## N(CH3)3 adsorbed on Cu(111)
rev-vdW-DF2 results
shortest N-Cu distance (adsorbate N, surface Cu): 2.24 Å
C–N bond length in the adsorbate: 1.48 Å